[hybrid DFT (HSE06)] Ti4Ni4Ge3Si5 in Pm: average DOS within approximately ±0.4 eV of the Fermi level = 0.393 states/eV per atom
[DFT (r2SCAN)] Heusler ScCu2Ga in Fm-3m: average DOS within approximately ±0.2 eV of the Fermi level = 0.317 states/eV per atom, mean carrier speed at the Fermi energy = 6.461 10⁵ m/s
[DFT (PBEsol)] MoRuRhCo in Pmm2: length of lattice vector a = 3.715 angstrom, unit cell dimension b = 3.736 angstrom, unit-cell parameter c = 7.477 angstrom, D_calc = 11.49 g/cm^3, mean NN distance = 2.605 angstrom, avg. distance from Ru to its 12 NNs = 2.656 angstrom
[DFT (LDA)] Fe5Co7 in P3m1: average DOS within approximately ±0.4 eV of the Fermi level = 1.615 states/eV per atom, electron spin polarization in an energy window around E_F = -14.74 %, maximum spin magnetic moment on a single atom = 2.146 μB
[DFT (r2SCAN)] HfZr2CoNi2Al3 in Amm2: avg. distance from Hf to its 11 NNs = 2.849 angstrom
[r2SCAN+SOC] Ti3HfCN3 in Amm2, neutral nitrogen-site vacancy (next to 1 Hf and 5 Ti), 32 atoms per supercell: average DOS within approximately ±0.4 eV of the Fermi level = 0.364 states/eV per atom
[DFT (r2SCAN)] Ca2ZnGa6 in C2/m, (110) slab, slab thickness = 10.1 Å (remark: doubtful: the cells may differ in a second way, such as a distortion that only some of them made, so their differences needn't come from the stated change): slab thickness between the outermost nuclei = 8.658 angstrom
[MACE-MPA-0 (machine-learned potential)] CrMn2C in Cmcm, (110) surface, 10.1 Å film: γ_surf = 3.1 J m⁻²
[r2SCAN+rVV10] TaMoS2Se2 in Pmc2_1, nanosheet, N = 4 layers: cleaving energy = 0.4 J m⁻²
[r2SCAN+D3(BJ)] AgSe2O5 in P-1, copper at the silver position, on 1 of 4 sublattice sites: substitutional energy = -1.2 eV
[HSEsol] RbSnCl3 (rubidium tin trichloride) in P2_1/m, (100) slab, slab thickness = 5.5 Å: calculated band gap = 4.5 eV
[DFT (r2SCAN)] Au3In3Sn2, (110)-oriented slab, ~10 Å thick ({110} of the parent tetragonal lattice), outermost In replaced by Ag: average DOS within approximately ±0.2 eV of the Fermi level = 0.309 states/eV per atom
[DFT (r2SCAN)] SnZnSSe, bromine at the selenium position in a sheet, 25% Br substitution (remark: doubtful): VBM depth below vacuum = 5.2 eV
[hybrid DFT (HSE06)] AlPS3Se in P1: length of lattice vector a = 5.679 angstrom, unit cell dimension b = 5.794 angstrom, unit-cell parameter c = 5.926 angstrom
[r2SCAN+D3(BJ)] Bi2Sb2STe5 in Cm, nanosheet, 1 ML: mean NN distance = 2.940 angstrom, out-of-plane distance between the outermost atoms = 7.487 angstrom, length of lattice vector a = 4.251 angstrom, unit cell dimension b = 7.370 angstrom
[DFT (PBEsol)] Sc3Pd2Al3Si in P31m, Ag substituting for Pd, 1 in 12: average DOS within approximately ±0.4 eV of the Fermi level = 0.498 states/eV per atom
[DFT (r2SCAN)] CrIr2 in P-62m, neutral iridium antisite on the chromium site (site 2 of 2), 27 atoms per supercell: average outward displacement of the defect's nearest neighbors = 0.043 angstrom, maximum displacement of a host atom from its unrelaxed position = 0.064 angstrom
[SevenNet-l3i5 (machine-learned potential)] Hf5AgSn3 in P6_3/mcm, neutral tin-site vacancy, vs. pure elements, 36 atoms/cell: defect formation enthalpy ΔH_f = 2.2 eV
[HSE06+SOC] BaSi4O9 in P-6c2, gold at the silicon position (6-fold site), on 1 of 8 sublattice sites: calculated largest energy gap near the Fermi level = 2.319 eV, calculated energy gap between occupied and unoccupied states = 2.244 eV, M_tot per cell = 0.975 μB, maximum spin magnetic moment on a single atom = 0.427 μB, maximum on-site orbital magnetic moment (absolute value) = 0.149 μB
[hybrid DFT (HSE06)] Zn3SeTe2 in P6_3mc, (10-10) slab, slab thickness = 10.9 Å: calculated smallest valence-to-conduction band gap at the same k-point = 2.238 eV
[DFT (r2SCAN)] WRh, (110) film, about 8 Å thick ({100} on the underlying cubic axes), with Co for the outermost Rh (remark: doubtful): work function φ = 4.3 eV
[DFT (PBEsol)] Ti5Si3O in P6_3/mcm, neutral nitrogen interstitial, vs. pure elements, 36 atoms/cell: defect formation enthalpy ΔH_f = -0.2 eV
[SG4] RuNbO4 in P-42_1m, (100) slab, slab thickness = 7.2 Å: work function φ = 6.1 eV
[PET-OMAD-S (machine-learned potential)] Y2Cu4Al3Ga in Amm2: ΔE_f = -0.4 eV per atom
[DFT (PBEsol)] GaBiTe2 in R-3m, (10-10) surface, 3.8 Å film (remark: doubtful): work function φ = 4.8 eV
[hybrid DFT (HSE06)] Mg2RhCoSb2 in C2/c: average DOS within approximately ±0.4 eV of the Fermi level = 0.257 states/eV per atom, electron spin polarization in an energy window around E_F = -0.35 %, maximum spin magnetic moment on a single atom = 1.898 μB
[DFT (r2SCAN)] Pd2Te3 in R-3c, (10-11) slab, slab thickness = 8.6 Å: work function φ = 5.0 eV
[r2SCAN+D3(BJ)] Cu2GeS2Se in Imm2, (010) slab, slab thickness = 16.8 Å (remark: doubtful: the gap is so narrow that the bands may be crossed or inverted): calculated smallest valence-to-conduction band gap at the same k-point = 0.091 eV
[DFT (r2SCAN)] Ca2Pd3AuSi4 in P-4m2, neutral Pd vacancy (site 1 of 3), 40-atom cell: average DOS within approximately ±0.4 eV of the Fermi level = 0.439 states/eV per atom
[DFT (r2SCAN)] Zr2NbCN2 in P-3m1, (10-10) surface, 11.1 Å film: mean NN distance = 2.162 angstrom, slab thickness between the outermost nuclei = 9.951 angstrom, smallest interatomic separation = 1.951 angstrom
[DFT (PBEsol)] Co2AgCu in I4/mmm, (100) surface, 7.1 Å film: γ_surf = 1.8 J m⁻²
[DFT (r2SCAN)] fluorite-type platinum dialuminide in Fm-3m, gold at the aluminum position, on 1 of 16 sublattice sites (remark: doubtful): substitutional energy = 1.5 eV